ordered Hf₀.₇₅Zr₀.₂₅O₂ (I4̄2m, No. 121) by at 1064 nm, r2SCAN carried to HSE06's gap by Miller's rule => max. d_SHG (all polarizations parallel, λ = 1064 nm) 0.44 pm/V, powder d_eff (λ = 1064 nm) 0.32 pm/V, phase-matched figure of merit d_eff²/n³ at 1064 nm 0.01 pm²/V²